Ba(110)/Mo2C(101) by r²SCAN+rVV10 => work of separation 2.14 J/m², work of adhesion (at most twice the metal's surface energy) 0.88 J/m², contact angle 0 degrees
SiO2(101) (P4_12_12) with a Zn2PN3(100) overlayer by r²SCAN+rVV10 => work of separation 0.78 J/m², interface dipole -0.37 eV
SiC2N4(111) with a GaS(0001) overlayer by r²SCAN+rVV10 => work of separation 0.13 J/m², shortest distance across 3.27 Å
Cmcm ZrSi2(010) on R-3m BaGeF6(10-10) by r²SCAN+rVV10 (remark: this method failed a lab check: work of separation) => work of separation 0.56 J/m²
P-43m Cu3TaSe4(110) on R-3c LaAlO3(10-14) by r²SCAN+rVV10 => work of separation 0.77 J/m², interface dipole 1.67 eV
ZnCr2O4(110) with a Cu3TaTe4(110) overlayer by r²SCAN+rVV10 => work of separation 0.98 J/m², interface dipole 0.65 eV
Zn2SnO4(011) [spinel (111)] with a monoclinic Al2O3(100) overlayer by r²SCAN+rVV10 => work of separation 1.47 J/m², shortest distance across 1.87 Å, interface dipole 0.41 eV
Pd3Te2(021) with a Sb2Te(0001) overlayer by r²SCAN+rVV10 => work of separation 0.77 J/m², contact potential -0.15 eV
SiO2(110) (I-42d) with a WSi2(001) overlayer by r²SCAN+rVV10 (remark: this method failed a lab check: work of separation) => work of separation 0.93 J/m²
InAs(100) with an InP(100) overlayer, coincidence cell 4 by r²SCAN+rVV10 => work of separation 1.96 J/m², interface dipole 0.14 eV
NbAs(001) with a Nb(110) overlayer by r²SCAN+rVV10 (remark: the work of separation and contact potential missed their lab checks) => work of separation 3.51 J/m², contact potential 0.17 eV
TaN(10-10) (P-62m) with an Ag3Sn(100) overlayer by r²SCAN+rVV10 => work of separation 2.30 J/m², shortest distance across 2.87 Å, contact potential -0.01 eV
NdTe(100) with a TaAs(001) overlayer by r²SCAN+rVV10 (remark: the work of separation and contact potential missed their lab checks) => work of separation 1.18 J/m², contact potential 1.20 eV
P-3m1 Sc2C(10-10) on P3221 SiO2(10-10) by r²SCAN+rVV10 (remark: this method failed a lab check: work of separation) => work of separation 2.50 J/m²
Pb(001)/rutile-structured TiO2(100) by r²SCAN+rVV10 (remark: this method failed a lab check: a work of adhesion's change between two substrates) => work of separation 0.46 J/m², work of adhesion (at most twice the metal's surface energy) 0.46 J/m², contact angle 91 degrees
P3221 SiO2(10-10) on Cmc21 Mg2PN3(100) by r²SCAN+rVV10 => work of separation 2.14 J/m², interface dipole 1.63 eV
cubic C(110) with a SnF3(110) overlayer by r²SCAN+rVV10 => work of separation 0.64 J/m², interface dipole 1.06 eV
Sc4C3(110) with a Sb(0001) overlayer by r²SCAN+rVV10 (remark: this method failed a lab check: work of separation) => work of separation 1.34 J/m²
Y3Al5O12(110) with a NiAl(110) overlayer by r²SCAN+rVV10 (remark: this method failed a lab check: work of separation) => work of separation 1.57 J/m²
I-42d MgGeP2(101) on I-42d AgGaSe2(101), fit 3 by r²SCAN+rVV10 => work of separation 0.91 J/m², interface dipole -0.54 eV
Si(111) with a Ga3PO7(11-20) overlayer by r²SCAN+rVV10 => work of separation 2.15 J/m², interface dipole 0.49 eV
AgGaSe2(110) with a NbAs(001) overlayer by r²SCAN+rVV10 (remark: this method failed a lab check: work of separation) => work of separation 0.64 J/m²
Mo(110)/LiAlO2(100) by r²SCAN+rVV10 (remark: this method failed a lab check: a work of adhesion's change between two substrates) => work of separation 1.48 J/m², work of adhesion (at most twice the metal's surface energy) 1.48 J/m²
SrSe(100) with a SiO2(001) (P4_12_12) overlayer by r²SCAN+rVV10 => work of separation 0.35 J/m²
Cu2MgSiS4(110) with a TaN(10-10) (P-62m) overlayer by r²SCAN+rVV10 (remark: this method failed a lab check: work of separation) => work of separation 1.72 J/m²
CoSi(100) with a NbAs(001) overlayer by r²SCAN+rVV10 (remark: the work of separation and contact potential missed their lab checks) => work of separation 2.18 J/m², contact potential -0.13 eV
FeB(001) with a V2AlC(0001) overlayer by r²SCAN+rVV10 => work of separation 5.45 J/m², shortest distance across 2.12 Å, contact potential 0.22 eV
TeO2(110) with a Si(111) overlayer by r²SCAN+rVV10 => work of separation 1.98 J/m², interface dipole 0.87 eV
MgAl2O4(100) with a PaN(100) overlayer by r²SCAN+rVV10 (remark: this method failed a lab check: work of separation) => work of separation 1.62 J/m²
Si(111) with a BaPdS2(010) overlayer by r²SCAN+rVV10 => work of separation 1.11 J/m², interface dipole -1.50 eV
ZrGeO4(001) with a trigonal GeO2(10-11) overlayer by r²SCAN+rVV10 => work of separation 1.31 J/m², interface dipole 0.78 eV
trigonal GeO2(10-11) with a Cs2PtCl6(100) overlayer by r²SCAN+rVV10 => work of separation 0.13 J/m², shortest distance across 3.03 Å, interface dipole -0.07 eV